Simulation summary

Q: What does r²SCAN give for Cu3AuAg2In4Sn2 [Fmm2]?
A: The mass density is 8.653 g/cm3, the mean NN distance is 2.697 Å, the unit-cell edge length a is 8.966 Å, the cell parameter along the b axis is 8.986 Å, the c lattice constant is 12.39 Å and the avg. distance from Au to its 8 NNs is 2.813 Å.

Task: estimate the r²SCAN result for Sc8Fe2In3Ga3 [I4/mmm].
Answer: mass density 5.581 g/cm3, mean NN distance 2.887 Å, unit-cell edge length a 4.608 Å, c lattice constant 28.72 Å, avg. distance from Ga to its 14 NNs 3.165 Å and avg. distance from In to its 14 NNs 3.164 Å

Task: estimate the r²SCAN result for ThZrTiO6 [Cm].
Answer: mass density 6.235 g/cm3, mean NN distance 1.999 Å, unit-cell edge length a 10.28 Å, cell parameter along the b axis 3.899 Å, c lattice constant 7.147 Å and interaxial angle β in the conventional cell 119.7 °

Q: What does HSE give for Zn4SiGe3O12 [R3]?
A: The mass density is 6.321 g/cm3, the mean NN distance is 1.867 Å, the unit-cell edge length a is 4.968 Å, the c lattice constant is 25.79 Å, the avg. distance from Ge to its 6 NNs is 1.903 Å and the avg. distance from Si to its 6 NNs is 1.816 Å.

Q: What does r²SCAN give for V4CrTe4 [I4/m]?
A: The mass density is 6.874 g/cm3, the mean NN distance is 2.577 Å, the unit-cell edge length a is 9.597 Å, the c lattice constant is 4.019 Å, the avg. distance from V to its 9 NNs is 2.690 Å and the avg. distance from Cr to its 9 NNs is 2.650 Å.

Task: estimate the GGA-PBEsol result for LaCeCuO4 [Cmcm].
Answer: mass density 7.198 g/cm3, mean NN distance 2.172 Å, unit-cell edge length a 5.608 Å, cell parameter along the b axis 11.98 Å, c lattice constant 5.586 Å and avg. distance from La to its 4 NNs 2.413 Å

Task: estimate the r²SCAN result for Zr6TeSe5 [P-62m].
Answer: mass density 7.154 g/cm3, mean NN distance 2.750 Å, unit-cell edge length a 6.180 Å, c lattice constant 7.506 Å, avg. distance from Te to its 6 NNs 2.871 Å and avg. distance from Se to its 6 NNs 2.771 Å

Q: What does r²SCAN give for InGa3Al4N6P2 [Cm]?
A: The mass density is 4.454 g/cm3, the mean NN distance is 2.002 Å, the unit-cell edge length a is 11.56 Å, the cell parameter along the b axis is 6.808 Å, the c lattice constant is 6.670 Å and the interaxial angle β in the conventional cell is 124.8 °.

Q: What does r²SCAN give for Zr3Sc5Pb8 [Cm]?
A: The mass density is 8.966 g/cm3, the mean NN distance is 2.944 Å, the unit-cell edge length a is 11.81 Å, the cell parameter along the b axis is 8.705 Å, the c lattice constant is 7.768 Å and the interaxial angle β in the conventional cell is 90.44 °.

Task: estimate the HSE result for Cs2MgFeH6 [P-3m1].
Answer: mass density 3.543 g/cm3, mean NN distance 1.970 Å, unit-cell edge length a 6.305 Å, c lattice constant 4.791 Å and avg. distance from Cs to its 9 NNs 3.149 Å

Task: estimate the GGA-PBEsol result for Ta3NbFe4Co4Ga4 [P-43m].
Answer: mass density 11.34 g/cm3, mean NN distance 2.535 Å, unit-cell edge length a 5.860 Å, avg. distance from Nb to its 8 NNs 2.539 Å and avg. distance from Ta to its 8 NNs 2.537 Å

Q: What does rev-vdW-DF2 give for Ag2AlF5 [I4mm]?
A: The mass density is 4.689 g/cm3, the mean NN distance is 1.923 Å and the avg. distance from Ag to its 4 NNs is 2.390 Å.